First-principles data

wurtzite GaN (space group P63mc), Al on Ga's site next to Cd on Ga's site, charge 0, spin 1/2, about Cs symmetry, nucleus: Ga with 4 N at 1.94 to 1.95 Å, 1.95 Å from the atom with the most spin by DFT-HSE06 (remark: the isotropic part lacks core polarization) → isotropic hf interaction constant a of ⁶⁹Ga -86.6 MHz, axial hyperfine coupling constant b of ⁶⁹Ga (with A∥ = a + 2b) 1.82 MHz